Calculations on NaBeBO3 (space group P63/m) with r2SCAN+rVV10 yield a calculated band-gap energy of 5.61 eV.